Compound; Space group; Case; Theory; Remark; Result
K5AuP2; P63/mmc; substitutional Er impurity at the Au site (Er_Au), at the allowed chemical potentials that minimize its formation energy; r2SCAN+rVV10 with HSE06 band edges; -; "defect formation energy at the valence band maximum (q = +2) 2.69 eV; defect formation energy at the valence band maximum (q = +1) 2.44 eV; defect formation energy at the valence band maximum (q = 0) 3.20 eV; defect formation energy at the valence band maximum (q = -1) 4.81 eV"
pyrochlore Lu2Ti2O7; -; (100) surface, a half layer of Lu2Ti2 termination above O, from the bulk band edges; HSE; -; electron affinity -0.48 eV
Ti2V3C4; C2/m; (001) surface, Ti termination above C; r²SCAN; -; work function 3.07 eV
NbRhGe; F-43m; substitutional As impurity at the Ge site (As_Ge), at the allowed chemical potentials that minimize its formation energy; r2SCAN with HSE06 band edges; further charges may be stable; "defect formation energy at the valence band maximum (q = +1) -0.89 eV; defect formation energy at the valence band maximum (q = 0) 0.45 eV"
LaY7O12; C2/c; N on O's site, site 8f at 0.11 0.13 0.76, in the growth that favours it most; r2SCAN with HSE06 band edges; -; "defect formation energy at the valence band maximum (q = +3) -2.51 eV; defect formation energy at the valence band maximum (q = +2) -1.32 eV; defect formation energy at the valence band maximum (q = 0) 1.93 eV; defect formation energy at the valence band maximum (q = -1) 4.35 eV"
Tm2ZnS4; Pnma; (110) surface, 2 S termination above ZnS2, from the bulk band edges; r²SCAN; 4f levels left out; electron affinity 3.95 eV
perovskite SrHfS3; -; substitutional Nb impurity at the Hf site (Nb_Hf); DD-RSH-CAM; -; "ε(1+/0) − Ev 1.44 eV; Ec − ε(1+/0) 1.15 eV; ε(0/1-) − Ev 1.88 eV; Ec − ε(0/1-) 0.71 eV; ε(1-/2-) − Ev 2.36 eV; Ec − ε(1-/2-) 0.22 eV"
Ba3ZnNb2O9; P-3m1; substitutional N impurity at the O site (N_O), Wyck. 6i, x/a = 0.17, y/b = 0.83, z/c = 0.68; r2SCAN with HSE06 band edges; further charges may be stable; emission FWHM at room temperature for electron capture in charge state 0 0.72 eV
wurtzite-stannite Cu2CdGeS4; Pmn21; Cr on Cu's site, in the growth that favours it most; r2SCAN with HSE06 band edges; -; formation energy with the Fermi level at midgap 1.66 eV
InAl3N4; Cm; Er on In's site, in equilibrium with the phases into which the crystal would decompose; r2SCAN with HSE06 band edges; -; "defect formation energy at the valence band maximum (q = +1) 1.13 eV; defect formation energy at the valence band maximum (q = 0) 1.24 eV"
Ba2YGaTe5; Cmc21; substitutional Mg impurity at the Ga site (Mg_Ga), at the allowed chemical potentials that minimize its formation energy; r2SCAN+rVV10 with HSE06 band edges; further charges may be stable; "defect formation energy at the valence band maximum (q = +1) 0.54 eV; defect formation energy at the valence band maximum (q = -1) 0.69 eV"
CaSi(BO3)2; R-3; vacant O site (Va_O), at the allowed chemical potentials that minimize its formation energy; r2SCAN with HSE06 band edges; -; formation energy with the Fermi level at midgap 1.82 eV